Computed values

Task: estimate the r2SCAN result for a Ga atom (neighbours O at 1.83, 1.84 and 1.87 Å; H at 1.53 Å; nearest metal Ga at 3.01 Å; 1.53 Å from the defect) at interstitial H (charge -1; as H on metal; nearest metals Ga at 1.5 Å, Ga at 2.6 Å, Ga at 2.6 Å, Ga at 2.7 Å and Ga at 3.4 Å) in amorphous Ga2O3 (remark: such values missed their lab check; a learned potential made the glass; usually not the lowest form at this charge).
Answer: quadrupole coupling C_Q of ⁷¹Ga -24.0 MHz and field-gradient asymmetry η 0.60

Q: What does LAK on r2SCAN geometries give for a Ga atom (bonded to 4 O; 2.52 Å from the defect) at an O vacancy with one H 2.8 Å away (charge -1; as H on metal; the missing O was bonded to 3 Ga; the metals nearest to the vacant site are Ga at 1.5 Å, Ga at 1.6 Å, Ga at 2.3 Å, Ga at 2.9 Å and Ga at 3.1 Å) in Ga-Zn-O in the amorphous phase (Ga:Zn at. ratio 5:1) (remark: such values missed their lab check; a learned potential made the glass; metals trap two of the electrons)?
A: The quadrupole coupling C_Q of ⁷¹Ga is -11.3 MHz.

Q: What does r2SCAN give for a Ga atom (bonded to 4 O; 3.57 Å from the defect) at interstitial H (charge -1; as H on metal; nearest metals Ga at 1.8 Å, In at 2.0 Å, In at 2.7 Å, Ga at 3.2 Å and In at 3.4 Å) in amorphous In-Ga oxide (In:Ga = 1:2) (remark: such values missed their lab check; a learned potential made the glass; usually not the lowest form at this charge)?
A: The quadrupole coupling C_Q of ⁷¹Ga is 16.4 MHz and the field-gradient asymmetry η is 0.85.

Task: estimate the r2SCAN result for a Ga atom (bonded to 4 O at 1.82 to 1.86 Å) in In-Ga-O in the amorphous phase (In:Ga at. ratio 1:5) (pristine structure from quench run 5) (remark: such values missed their lab check; a learned potential made the glass).
Answer: quadrupole coupling C_Q of ⁷¹Ga -17.6 MHz and field-gradient asymmetry η 0.42